Computed values

1. Σ97 (978)[11-2] symmetric tilt grain boundary in bcc Mo: DFT (PBEsol) (remark: not checked against measurements) W_sep 4.70 J/m2
2. diamond cubic Si (space group No. 227), Ar_{i}, neutral, defect concentration 1 × 10²⁰ cm⁻³: PBEsol (partly with r2SCAN force constants) + T-matrix and Boltzmann transport (remark: the same calculation in r2SCAN missed its lab check) thermal conductivity (lattice part, 200 K) 113 W/(m·K), thermal conductivity (lattice part, 400 K) 56.5 W/(m·K), thermal conductivity (lattice part, 600 K) 38.7 W/(m·K)
3. Hf0.5Zr0.5O2 (polar orthorhombic Pca2₁) doped with Mg on 6.25% of the cation sublattice and charge-balanced by vacancies on 3.12% of O sites, (001) film with εxx = εyy = 0% in the film plane, one quasirandom Hf15Zr15Mg2O62 supercell, monodomain, index 1 for the long axis, index 3 for the polarization direction relative to fluorite: r2SCAN meta-GGA (remark: not checked against measurements) elastic modulus C11 338 GPa, elastic modulus C22 382 GPa, elastic modulus C33 393 GPa, elastic modulus C23 129 GPa, elastic modulus C13 101 GPa, elastic modulus C12 133 GPa
4. amorphous Ga-Zn-O with Ga:Zn = 1:5, Zn atom (neighbours O at 1.89, 1.97 and 2.01 Å; nearest metal Zn at 2.58 Å; 2.1 Å from the defect) at an O vacancy (charge +1; the missing O was bonded to 4 Zn; nearest metals Zn at 1.6 Å, Zn at 2.1 Å, Zn at 2.7 Å, Zn at 2.7 Å and Ga at 3.2 Å): r2SCAN meta-GGA (remark: not checked against measurements; a learned potential made the glass; the isotropic part lacks core polarization; this form is never the stable one in HSE06) A_iso(⁶⁷Zn) 240 MHz, ⁶⁷Zn hyperfine coupling Axx (smallest-magnitude principal value) 227 MHz, intermediate-magnitude ⁶⁷Zn A-tensor principal component 229 MHz, ⁶⁷Zn hyperfine principal value (largest in magnitude) 262 MHz
5. quartz (SiO2) (space group No. 154), N_{O}: r2SCAN with HSE06 band edges (remark: the host's gap may be too narrow; this method missed its lab check) charge-state transition level (0/+) referenced to the VBM 1.40 eV, donor ionization energy (0/+) 6.40 eV, acceptor ionization energy (−/0) 3.80 eV, charge-state transition level (−/0) under the CBM 3.99 eV
6. *AlClI3 → *AlI3 + *Cl on the Al/Rh-terminated RhAl(110) facet: harmonic transition-state theory on RPBE//rev-vdW-DF2 (remark: only an estimate, as no saddle converged; further bonds break past the saddle) lg(k_fwd/s⁻¹) at 200 °C 3.4, lg(k_fwd/s⁻¹) at 300 °C 5.1, lg(k_fwd/s⁻¹) at 400 °C 6.3, log10(k_rev/s⁻¹) at 300 °C, per site at unit coverages 3.2
7. wurtzite Al0.67Sc0.33N doped with Zn on 6.25% of cation sites and charge-compensated by vacancies on 2.08% of the N sites, relaxed lattice parameters and positions (zero stress), one Al29Sc16Zn3N47 SQS, no configurational averaging: r2SCAN+rVV10 mean Born effective charge of nitrogen at right angles to the c axis -2.75 e, average Born effective charge of N along the c axis -2.92 e
8. TaCl5 on the bare RuAl(110) surface, adsorbed without dissociation, 1.00/nm²: vdW-DF2 (remark: at best metastable, as a reacted form is lower in r2SCAN+rVV10) closest bonding distance of adsorbate Ta to surface Al 2.75 Å
9. gaseous Te(vinyl)Cl, name: chloro(vinyl)tellurium: PBE0-D3(BJ)//ωB97X-D3(BJ) (remark: not checked against measurements) IE_v 8.16 eV, adiabatic ionization energy 8.11 eV, electron affinity at the fixed neutral geometry 0.63 eV, adiabatic electron affinity (AEA) 1.65 eV, vertical photodetachment energy of the anion 2.67 eV
10. isolated Ru atom on substrate-free 1H-MoSe2 single layer with two side-by-side through-thickness Se divacancies, at the lowest-energy site: r2SCAN+rVV10 perpendicular distance from the mid-plane of the sheet 1.35 Å, Bader effective charge of Ru, positive for electron loss -0.09 e, local magnetic moment on the Ru atom from Hirshfeld partitioning 0.00 μ_B, total magnetisation 0 μ_B, r_min(Ru–Mo) 2.28 Å, r_min(Ru–Se) 2.43 Å
11. amorphous sp²-BN, reaction B-N + H2 → B-H + H-N of one molecule with one B-N bond, one representative bond, d(B–N) = 1.45 Å, forming ∠B–N–B = 116° and 130°, attacked B bound to 3 N, leaving N to 3 B: rev-vdW-DF2 on r2SCAN+rVV10 geometries (remark: barely checked against measurements; the glass is a bond-switching model; probably about 0.2 eV too low, to judge by coupled cluster on molecules; the attacked bond doesn't fully break) transition-state energy relative to the gas-phase molecule and pristine glass 1.93 eV, ΔE‡ relative to the molecule's lowest minimum beside the bond 0.67 eV
12. In-Ga-Zn oxide (amorphous, 2:2:1 metal atomic ratio), O atom (bonded to 1 In and 2 Ga; 3.50 Å from the defect) at interstitial H (charge -1; as a hydroxyl; nearest metals Zn at 2.4 Å, Zn at 2.5 Å, In at 2.8 Å, In at 2.9 Å and In at 2.9 Å): r2SCAN meta-GGA (remark: not checked against measurements; a learned potential made the glass; metals trap two of the electrons, and in HSE06 such forms are almost never as stable as charge +1; includes a lasting rearrangement of the glass; without the cell's charged background, about 0.2 eV higher per unit of positive charge; with the core hole its sign may differ) initial-state O 1s core-level shift (CLS) from the mean O binding energy in the defect-free film 0.20 eV, initial-state O 1s core-level binding energy shift relative to the same atom in the defect-free structure 0.04 eV
13. Ni(CHN4)(H2O)5⁺ (aq), octahedral, triplet, ligand bound by 1 ring N; ligand, in any protonation state: tetrazolate: B3LYP-D4/C-PCM with no outer waters distance from the most positive H to its bonded O atom 0.971 Å, E_ZPE 423.0 kJ/mol, CN(Ni) 6
14. Lu-doped ZnO (P63mc, 2.78% of Zn sites substituted, 1.2×10²¹ cm⁻³), periodic dopants in charge state q = 0, undoped lattice parameters from r2SCAN, w/o SOC: HSE06 on r2SCAN geometries (remark: this method missed its lab check) εF − εv 3.618 eV, blue shift of the absorption edge 1.249 eV, conduction-electron optical mass m_opt 0.439 m_e, intraband plasma frequency 1.92 eV
15. (110) SrTiO3/BaTiO3 perovskite SL, 3 and 1 cation planes in turn, stress-free, space group Pm, pseudocubic axes a ≤ b, single domain at 0 K and fixed strain: DFT (PBEsol) (remark: the same calculation in r2SCAN+rVV10 missed its lab check; functionals disagree over twofold along one direction; functionals disagree on how polar it is; the cell is polar, so this may be a frozen ferroelectric's response; its symmetry isn't settled; omits the quantum motion that keeps real SrTiO3 non-polar) static relative permittivity εr (lowest principal value) 92.5, principal static dielectric constant ε2 (ε1 ≤ ε2 ≤ ε3) 174, largest principal static dielectric constant 308
16. Ru(C6H6)(chd) adsorbed on Ru(0001) precovered with 7.5 NH per nm², 1.59 nm² cell, chd: 1,3-cyclohexadiene: optB88-vdW//rev-vdW-DF2 (remark: the same calculation in rev-vdW-DF2 missed its lab check on clean surfaces; it binds differently on the clean surface) adsorption energy penalty vs. the clean surface (positive = weaker binding) 0.61 eV
17. gas-phase dissociative ionization e⁻ + BMe(NH3) → BMe + NH3⁺ + 2 e⁻: r2SCAN-D4//ωB97X-D3(BJ) (remark: not checked against measurements) thermochemical onset at 0 K 10.42 eV
18. orthorhombic RhBi3 (space group No. 62), r2SCAN-relaxed structure, b < a < c: PBEsol + Boltzmann transport with a constant mean free path (remark: not checked against measurements; without dispersion, so weakly bound layers or chains may lie too far apart) orbital contribution to the transverse MR ratio (3-axis avg., B·λ = 100 T·nm) 2.1 %, orbital contribution to the transverse MR ratio (3-axis avg., B·λ = 1000 T·nm) 57 %, orbital Δρ∥/ρ0 averaged over three axes at Bℓ = 100 T·nm 0.94 %, orbital Δρ∥/ρ0 averaged over three axes at Bℓ = 1000 T·nm 21 %
19. amorphous In-Zn-O with In:Zn = 2:1, Zn atom (neighbours O at 1.94, 2.01, 2.02 and 2.07 Å; H at 1.72 Å; nearest metal Zn at 2.99 Å; 1.72 Å from the defect) at interstitial H (charge 0; as H on metal; nearest metals Zn at 1.7 Å, Zn at 2.4 Å, In at 2.8 Å, In at 3.1 Å and Zn at 3.2 Å): r2SCAN meta-GGA (remark: a learned potential made the glass; the structure isn't a minimum in HSE06; this form is never the stable one in HSE06) atomic s spin population ρs in the PAW sphere -0.006 electrons, p spin population ρp inside the atom's PAW sphere 0.003 electrons, atomic d spin population ρd within the PAW radius 0.074 electrons
20. reaction ring-C6* → chain-C6* on Co/Si-terminated CoSi(100), chain-C6: a chain of bare carbon atoms, ring-C6: a ring of bare carbon atoms: harmonic transition-state theory on RPBE//rev-vdW-DF2 (remark: the surface itself rearranges; the barrier may be too low, as DFT didn't follow the whole path) lg(k_fwd/s⁻¹) at 200 °C 7.9, lg(k_fwd/s⁻¹) at 300 °C 8.9, lg(k_fwd/s⁻¹) at 400 °C 9.6, 300 °C reverse rate constant, log10(k/s⁻¹) -6.8
21. α-quartz GeO2 (space group P3121), Fe on Ge's site: r2SCAN meta-GGA Bader charge on Fe for defect charge state q = +2 1.96 e, Bader charge on Fe for defect charge state q = +1 1.95 e, Bader charge on Fe for defect charge state q = 0 1.91 e, Bader charge on Fe for defect charge state q = -1 1.84 e
22. CH3CH2OH* dissociation to CH3CHOH* + H* on F/Ir(111) with 11.6 F atoms/nm², periodic surface cell of 1.03 square nanometres: r2SCAN+rVV10//rev-vdW-DF2 (remark: not checked against measurements) reaction energy relative to isolated adsorbed species, without coadsorbate interactions -0.12 eV
23. InGaZnO4 quenched into the amorphous state at 3 K ps⁻¹, O atom (neighbours Ga at 1.90 Å (which has 4 O), In at 2.20 Å (7 O), In at 2.21 Å (6 O), In at 2.57 Å (6 O); 3.27 Å from the defect) at an O vacancy (charge 0; the missing O was bonded to 2 Ga and 1 Zn; nearest metals Ga at 1.4 Å, Zn at 1.4 Å, Ga at 2.1 Å, Zn at 3.5 Å and Zn at 3.6 Å), spectral broadening 1 eV, measured ZnO peak used as the energy calibration standard: LAK with a full core hole on r2SCAN geometries (remark: such values missed their lab check; a learned potential made the glass) leading-edge position of the O K-edge XAS at σ_abs = 0.25 Mb 531.81 eV, O K-edge XAS intensity-weighted average energy (IWAE, 528–548 eV) 538.14 eV, location of the 1st of 3 maxima in the O K-edge absorption cross-section 533.1 eV, energy of the 2nd of 3 peaks in the O K-edge XANES 536.8 eV, O K-edge photoabsorption peak location (no. 3 of 3) 538.6 eV
24. monoclinic HfO2 (space group P21/c), C on O's site next to a vacancy of O, charge +1, spin 1/2, on the O site with 4 Hf at a mean 2.20 Å and the O site with 3 Hf at a mean 2.08 Å, about C1 symmetry, nucleus: C with 4 Hf at 2.12 to 2.37 Å, part of the defect and with the most spin: DD-PBE0 on HSE06 geometries (remark: this charge is never the stable one) ¹³C Fermi contact term a 28.2 MHz, ¹³C anisotropic hyperfine parameter b (A∥ = a + 2b) 58.1 MHz, site spin magnetisation (Voronoi-cell integration) 0.685 electrons